When HgZnSn2Sb4 [I-4] is calculated with PET-OMat-S (machine-learned potential), the polycrystalline shear modulus in the Voigt-Reuss-Hill approximation is 15.63 GPa, the E_Hill is 40.97 GPa, the C11 is 47.23 GPa, the C12 is 30.15 GPa, the C13 is 30.25 GPa and the C33 is 49.33 GPa.

We ran HISS on a neutral missing Se atom (site 1 of 5) in monoclinic NbW₃S₃Se₅ [Pm] (supercell size: 24 atoms) (remark: doubtful: the average over energy may be far from the value at the Fermi level itself, and can even change the other way) and found that its average DOS within approximately ±0.4 eV of the Fermi level is 0.068 states/eV per atom.

We ran rVV10 on an atomically thin sheet of monoclinic RhTeBr [P2₁/m] (4L) and found that its ionization energy is 5.93 eV.

We ran EAM (force field) on hexagonal Ti₂CuAl₃ [P6₃/mmc] (remark: doubtful: it relaxed to a cell whose proportions differ from the given one's by over 8%) and found that its V/N is 16.1 Å³ per atom.

When Br at the I position in a sheet of AcPtI (25% Br-doped) is calculated with DFT (PBEsol) (remark: doubtful), the ionization energy is 4.71 eV.

We ran DFT (r2SCAN) on tetragonal Rb₂VF₂Br₄ [I4/mmm] and found that its directionally averaged hole effective mass (harmonic mean) is 4.162 m0 and its maximum site-projected spin moment is 0.984 μB.

We ran DFT (r2SCAN) on S at the Cl position (4-fold site) in tetragonal Rb₂AgBiCl₆ [I4/m] (substituted fraction x = 1/18) and found that its cell length a is 7.361 Å, its c lattice constant is 10.99 Å, its mean dopant-site bond length (CN = 2) is 2.474 Å and its atomic volume change ΔΩ/Ω_0 is -1.282 %.

We ran AM05 on Pt at the Rh position (9-fold site) in hexagonal Rh₂Al₅ [P6₃/mmc] (substituted fraction x = 1/8) and found that its average DOS within approximately ±0.4 eV of the Fermi level is 0.226 states/eV per atom.

When monoclinic Ba₃In₂Sb₄ [C2/m] is calculated with DFT (r2SCAN), the calculated electronic band gap is 0.00 eV.

When Ru at the Rh position in rhombohedral Sc₄RhNi₂Zn [R3̄m] (substituted fraction x = 1/4) is calculated with AM05 (remark: doubtful: it includes the strain energy of another functional's geometry), the substitution energy E_sub is 0.73 eV.

We ran SCAN0 on trigonal MgZn₃S₃Te [P3m1] and found that its calculated largest eigenvalue gap in the neighborhood of the Fermi level is 2.248 eV and its calculated energy gap between occupied and unoccupied states is 2.248 eV.

We ran DFT (r2SCAN) on a tetragonal Ru₂PtNiAl₄(110) slab [P4/mmm] (film thickness 6.4 Å) and found that its average nearest-neighbor distance is 2.524 Å, its separation of the film's two opposite outermost atomic planes is 4.363 Å and its minimum nearest-neighbour distance is 2.416 Å.

When a (100)-oriented slab of SrPdAuAs₂ (thickness ≈ 9 Å, indices referred to the ordered cell, Cu substituted for the outermost Au) is calculated with DFT (PBEsol), the average DOS within approximately ±0.2 eV of the Fermi level is 0.405 states/eV per atom.

When K at the Ti position in C54 TiSi₂ [Fddd] (12.5% K-doped) is calculated with hybrid DFT (HSE06), the average DOS within approximately ±0.4 eV of the Fermi level is 0.311 states/eV per atom.

We ran DFT (LDA) on Cs2Hg2Br2I3Cl [Pm] (remark: doubtful: it includes the strain energy of another functional's geometry) and found that its formation energy is -1.20 eV/atom.

When Al at the Rh position in tetragonal CaRhN [P4₂/mmc] (substituted fraction x = 1/8) is calculated with DFT (r2SCAN), the cell length a is 3.750 Å, the c lattice constant is 6.791 Å, the mean dopant-site bond length (CN = 2) is 1.782 Å and the atomic volume change ΔΩ/Ω_0 is -1.672 %.

When neutral interstitial O in tetragonal Pt₅Cu [P4/mmm] (supercell of 24 atoms, under platinum-rich conditions) is calculated with DFT (r2SCAN), the formation energy E_f is 1.60 eV.

We ran DFT (r2SCAN) on the (100) surface of HfTiNi2Si2 [Pmn21] (3.7 Å film) and found that its γ_surf is 2.40 J/m^2.

When V substituting for Ag in chalcopyrite AgGaS2 [I-42d] (1 in 8) is calculated with PBEsol+DMFT, the largest long-lived d-shell local moment in the paramagnetic state is 3.748 μB and the max. d-shell μ_inst is 3.821 μB.

We ran DFT (PBEsol) on neutral interstitial C in rhombohedral Ca₃Ag₂Al₇ [R3̄m] (supercell size: 48 atoms) and found that its average DOS within approximately ±0.4 eV of the Fermi level is 0.379 states/eV per atom.

We ran DFT (PBEsol) on monoclinic Ba₂Ca₃Ag₂ [C2/m] and found that its V/N is 36.2 Å³ per atom.

When an orthorhombic HfTiTe₄(110) slab [Imma] (film thickness 5.5 Å) is calculated with DFT (PBEsol), the EA is 4.87 eV.

When a (010)-oriented slab of HfZr₃Nb (ca. 14 Å thick, in the ordered crystal's own setting) is calculated with HSE03, the average DOS within approximately ±0.2 eV of the Fermi level is 1.090 states/eV per atom.

We ran DFT (r2SCAN) on HfRuCo4 [F-43m] and found that its cell length a is 6.733 Å, its calculated density is 11.21 g/cc, its average nearest-neighbor distance is 2.509 Å and its average distance between Hf and its 16 nearest neighbours is 2.821 Å.